WC gives Cu8In3Sn in P3m1 a density of states within about 0.4 eV of the Fermi energy of 0.266 states/eV per atom.

DFT-PBEsol predicts that Mg2GeO4(001) in Fddd, no. 70 (5.4 Å film) has a computed energy band gap of 2.92 eV. When Mg2GeO4 (spinel, Fd-3m) is measured, the optical gap is 5.1 eV (film, spectroscopic ellipsometry).